DFT results

NaBaAgSnS4 (space group No. 82)
functional: PET-OMat-S (machine-learned potential)
remark: without LO-TO splitting
highest Γ-point phonon frequency: 330 cm^-1